Simulation summary

Within r²SCAN, amorphous Ti42Si8N50 (remark: not checked against measurements; a learned potential made the glass) is found to have a mean number of N neighbors of a Si atom (within 2.2 Å) of 2.9.